Computed values

| crystal | system | method | remark | result |
|---|---|---|---|---|
| gas-phase oxidative addition Ru(Me-amd)2(CO) + Si2H6 → Ru(Me-amd)2(SiH3)2(CO) | Me-amd: N,N'-dimethylacetamidinate | ωB97X-D3(BJ) | a species has a lower, rearranged form; the bond is only partly broken in the product | interatomic distance across the former Si–Si bond in the product 2.66 Å; MBO of the cleaved Si–Si bond in the product 0.32; shorter new Ru-Si bond length in the product 2.38 Å; product-state Mayer bond order of the shorter Ru-Si bond formed 0.80; Ru-Si distance of the longer new bond in the product 2.41 Å; Ru-Si Mayer bond order of the longer new bond in the product 0.71 |
| first transition state in the aqueous cleavage of the Si-Si bond of Si(SiH3)3-SiH3 (a cluster model of silicon) by water (helped by NH3) | 3 further explicit waters, etchant at 1 mol/L, associative path; at this point: Si-O forms and H transfer | B3LYP-D4/C-PCM | - | Si–Si(leaving group) distance 2.347 Å; imaginary-mode frequency ν_i (magnitude) 58 cm^-1; forming Si–O bond distance 2.025 Å; angle θ between the incipient bond and the bond to the leaving group (LG) 89 degrees |
| first TS in F⁻-mediated Si-Si bond cleavage of the silicon cluster Si(SiH₃)F₂-SiH₃ in water | 6 further explicit waters, etchant at 1 mol/L, associative path; at this point: Si-F forms and Si-O forms | B3LYP-D4/C-PCM | - | Si–Si(leaving group) distance 2.367 Å; imaginary-mode frequency ν_i (magnitude) 114 cm^-1 |
| first intermediate in the aqueous cleavage of the Si-Si bond of SiH(OSiH3)(SiH3)-SiH3 (a cluster model of silicon's native oxide) by F⁻ with NH4⁺ | 3 further explicit waters, etchant at 1 mol/L, its parts already together, associative path; at this point: adduct | B3LYP-D4/C-PCM | - | Si–Si(leaving group) distance 2.352 Å; internuclear separation R(Si–F) of the new bond 1.857 Å; ∠(new bond, bond to LG) 87 degrees |
| first intermediate in the aqueous cleavage of the Si-Si bond of Si(SiH3)(SnH3)(OH)-SiH3 (a cluster model of SiGeSn) by HF2⁻ | 3 further explicit waters, etchant at 1 mol/L, associative path; at this point: adduct | B3LYP-D4/C-PCM | - | Si–Si(leaving group) distance 2.340 Å; internuclear separation R(Si–F) of the new bond 1.713 Å; ∠(new bond, bond to LG) 101 degrees |
| the transition state in the aqueous oxidation of the Si-Si bond of Si(SiH3)(OH)2-SiH3 (a cluster model of silicon) by Br2 | 3 further explicit waters, etchant at 1 mol/L, one-step oxidation; at this point: 2 Si-Br bonds form, Si-Si breaks and Br-Br breaks | B3LYP-D4/C-PCM | - | Si–Si(leaving group) distance 2.527 Å; imaginary-mode frequency ν_i (magnitude) 140 cm^-1; forming Si–Br bond distance 3.074 Å; angle θ between the incipient bond and the bond to the leaving group (LG) 62 degrees |
| the third intermediate in the aqueous cleavage of the Si-Si bond of SiF3-Si(SiH3)2GeH3 (a cluster model of SiGe) by F⁻ | 3 further explicit waters, etchant at 1 mol/L, associative path; at this point: with the bond broken and a new group on the center | B3LYP-D4/C-PCM | - | Si–Si(leaving group) distance 5.256 Å; internuclear separation R(Si–O) of the new bond 1.707 Å; ∠(new bond, bond to LG) 39 degrees |
| second transition state in the aqueous oxidation of the Si-Si bond of SiHF2-SiH3 (a cluster model of silicon) by H2O2 with NH3 | 3 further explicit waters, etchant at 1 mol/L, its parts already together, multistep oxidation; at this point: Si-O forms, Si-Si breaks, O-O breaks and H transfer | B3LYP-D4/C-PCM | - | Si–Si(leaving group) distance 2.467 Å; imaginary-mode frequency ν_i (magnitude) 404 cm^-1 |
| intermediate in the aqueous oxidation of the Si-Si bond of SiH(OH)-Si on an edge of a ten-atom cage cut from silicon and capped with H, as on a (100) face (a cluster model of silicon) by H2O2 with NH3 | 3 further explicit waters, etchant at 1 mol/L, its parts already together, multistep oxidation; at this point: adduct | B3LYP-D4/C-PCM | - | Si–Si(leaving group) distance 2.384 Å |
| second transition structure for HO₂⁻ oxidation of the Si-Si bond in water, Si(OH)₃-SiH₂F cluster model of silicon | 3 further explicit waters, etchant at 1 mol/L, multistep oxidation; at this point: Si-O forms, Si-Si breaks, O-O breaks and 3 H transfers | B3LYP-D4/C-PCM | - | Si–Si(leaving group) distance 2.441 Å; imaginary-mode frequency ν_i (magnitude) 258 cm^-1; forming Si–O bond distance 2.600 Å; angle θ between the incipient bond and the bond to the leaving group (LG) 40 degrees |
| the first transition state in the aqueous cleavage of the Si-Si bond of SiH(OSiH3)(SiH3)-SiH3 (a cluster model of silicon's native oxide) by NH2O⁻ | 3 further explicit waters, etchant at 1 mol/L, associative path; at this point: Si-O forms and H transfer | B3LYP-D4/C-PCM | - | Si–Si(leaving group) distance 2.345 Å; imaginary-mode frequency ν_i (magnitude) 452 cm^-1; forming Si–O bond distance 2.564 Å; angle θ between the incipient bond and the bond to the leaving group (LG) 78 degrees |